DFT results

Calculations on Hf0.5Zr0.5O2:Sr (Pca2₁, 6.25% cation-site substitution, 3.12% of O sites vacant for charge balance) (zero pressure, one Hf15Zr15Sr2O62 SQS) with r2SCAN+rVV10 yield an average Born effective charge of Sr of 2.64 e, an average Born effective charge of Hf of 5.19 e, an average Born effective charge of Zr of 5.26 e and an average Born effective charge of O of -2.61 e.
With r2SCAN+rVV10, we obtain for HfO2:Sr (Pca2₁, 3.12% cation-site substitution, 1.56% of O sites vacant for charge balance) ((001) film, in-plane biaxial strain +3%, a single quasi-random Hf31SrO63 configuration) an average Born effective charge of Sr of 2.62 e, an average Born effective charge of Hf of 5.17 e and an average Born effective charge of O of -2.58 e.
With r2SCAN+rVV10, we obtain for charge-compensated Sr-doped tetragonal Hf0.5Zr0.5O2 (P42/nmc) with Sr on 3.12% of cation sites and vacancies on 1.56% of O sites (on a (001) polar-phase template at +1% epitaxial strain, in its own energetically favored orientation, one Zr16Hf15SrO63 quasirandom configuration) (remark: the tetragonal cell is distorted, and is tetragonal only on average) an average Born effective charge of Sr of 2.64 e, an average Born effective charge of Hf of 5.17 e, an average Born effective charge of Zr of 5.29 e and an average Born effective charge of O of -2.62 e.
With r2SCAN+rVV10, we obtain for charge-compensated Sr-doped tetragonal ZrO2 (P42/nmc) with Sr on 3.12% of cation sites and vacancies on 1.56% of O sites (zero pressure, one Zr31SrO63 SQS) an average Born effective charge of Sr of 2.63 e, an average Born effective charge of Zr of 5.42 e and an average Born effective charge of O of -2.71 e.
Calculations on the P21/c monoclinic phase of ZrO2 with Sr dopants at 3.12% of cation sites and charge-neutralizing O vacancies at 1.56% of sites (on a (001) polar-phase template at -1% epitaxial strain, in its own energetically favored orientation, one Zr31SrO63 quasirandom configuration) with r2SCAN+rVV10 yield an average Born effective charge of Sr of 2.70 e, an average Born effective charge of Zr of 5.28 e and an average Born effective charge of O of -2.64 e.
Calculations on Sr-doped ferroelectric HfO2 (Pca21, 6.25% cation substitution, 3.12% of O sites vacant for charge compensation) with dopants filling adjacent (001) cation planes one after another (supercell of Hf30Sr2O62, σ_ij = 0 for all components) with r2SCAN+rVV10 yield an average Born effective charge of Sr of 2.62 e, an average Born effective charge of Hf of 5.16 e and an average Born effective charge of O of -2.58 e.
Calculations on the P21/c monoclinic phase of Hf0.5Zr0.5O2 with Sr dopants at 9.38% of cation sites and charge-neutralizing O vacancies at 4.69% of sites (zero pressure, one Zr15Hf14Sr3O61 SQS) with r2SCAN+rVV10 yield an average Born effective charge of Sr of 2.61 e, an average Born effective charge of Hf of 5.09 e, an average Born effective charge of Zr of 5.20 e and an average Born effective charge of O of -2.57 e.